SCAN gives InAlPSb (Cc, monoclinic) a calculated minimum direct band gap of 1.272 eV.
r²SCAN predicts that a neutral Ge vacancy (site 1 of 2) in Y2Ge (P31m) (27-atom cell, Y-rich) has an E_form of 1.36 eV.
PBEsol gives α-rubidium azide a volume per atom of 18.3 A^3/atom.
r²SCAN gives a neutral Li interstitial in PbBPO5 (P3121) (24-atom cell, from the pure elements) an E_form of 0.55 eV.